Computed values

At the HSE06 ΔSCF on r2SCAN+rVV10 geometries level, a surface O atom (bonded to H and Hf, and to C of the adsorbate; 0.8 Å above the adsorbate-free surface's top heavy atom) beside intact adsorbed HCHO on HfO2 (amorphous, 6.7 surface OH per nm²) (coverage 0.84 per nm²) (remark: its lab check passed, but had no case like this; one small patch, and a learned potential made the glass; at best metastable, as a reacted form is lower; a bond of the surface opens) shows a core-level O 1s binding energy (from the vacuum level of the adsorbate-free surface, calibrated to one measured line) of 538.49 eV and a core-level O 1s binding-energy shift (relative to the substrate's own line) of 4.14 eV. At the PBEsol ΔSCF on r2SCAN+rVV10 geometries level, a surface O atom (bonded to 3 Zr, and to Si of the adsorbate; 0.6 Å below the adsorbate-free surface's top heavy atom) beside intact adsorbed Si2Cl6 on (-111)-oriented monoclinic ZrO2 after surface hydroxylation (4.5 × 10¹⁴ OH/cm² in bridging sites) (coverage 0.75 per nm²) (remark: its lab check passed, but had no case like this; partly dissociated, with a bond stretched by over 18%; a bond of the surface opens) shows a core-level O 1s binding energy (from the vacuum level of the adsorbate-free surface, calibrated to one measured line) of 535.63 eV and a core-level O 1s binding-energy shift (relative to the substrate's own line) of 0.80 eV. According to PBEsol ΔSCF on r2SCAN+rVV10 geometries, a surface O atom (bonded to 2 Al, and to Ga of the adsorbate; level with the adsorbate-free surface's top heavy atom; one of 2 alike) beside the adsorbed product of the step O-H* + O-GaMe2* → (O)2GaMe* + CH4 (earlier: GaMe3 binds at O-H and loses Me as CH4) on hydroxylated α-Al2O3(0001) (15.3 bridging OH/nm²) (coverage 0.73 per nm²) (remark: its lab check passed, but had no case like this; the product may have lower forms) has a core-level O 1s binding energy (from the vacuum level of the adsorbate-free surface, calibrated to one measured line) of 534.15 eV and a core-level O 1s binding-energy shift (relative to the substrate's own line) of -0.19 eV. At the HSE06 ΔSCF on r2SCAN+rVV10 geometries level, a surface O atom (bonded to Si, and to Al of the adsorbate; 1.5 Å below the adsorbate-free surface's top heavy atom) beside reacted AlCl3 (split into AlCl2 (on O) and CH3Cl (with CH3 from the slab, with no bond to the surface)) on α-cristobalite SiO2(101) surface with 4.9 OCH3 groups per nm² (coverage 0.61 per nm²) (remark: its lab check passed, but had no case like this; other products may be lower) shows a core-level O 1s binding energy (from the vacuum level of the adsorbate-free surface, calibrated to one measured line) of 535.93 eV and a core-level O 1s binding-energy shift (relative to the substrate's own line) of -0.87 eV. According to PBEsol ΔSCF on r2SCAN+rVV10 geometries, a surface O atom (bonded to H and 3 Zn; donating an H bond to O; 1.8 Å below the adsorbate-free surface's top heavy atom) beside reacted acetylacetone (enol) (split into C5H7O2 (on Zn) and H (on O)) on hydroxylated ZnO(10-10) surface of wurtzite with 3.0 terminal OH, 3.0 bridging OH and 3.0 H2O molecules per nm² (coverage 0.75 per nm²) (remark: other products may be lower) has a core-level O 1s binding energy (from the vacuum level of the adsorbate-free surface, calibrated to one measured line) of 536.50 eV and a core-level O 1s binding-energy shift (relative to the substrate's own line) of 1.45 eV. According to HSE06 ΔSCF on r2SCAN+rVV10 geometries, an O atom (in C3H8AlO2; bonded to C and Al; accepting 2 H bonds from O) of the adsorbed product of the step O-AlMe(OiPr)* + H2O → O-Al(OH)(OiPr)* + CH4 (earlier: AlMe2(OiPr) monomer binds at O-H and loses Me as CH4) on hydroxylated hexagonal La2O3(0001) (10.0 OH/nm²) (coverage 0.83 per nm²) (remark: its lab check passed, but had no case like this; one of several forms of this termination; the surface is metastable, as it has a lower form; the product may have lower forms; a little less sure, as it converged slowly) has a core-level O 1s binding energy (from the vacuum level of the adsorbate-free surface, calibrated to one measured line) of 535.14 eV.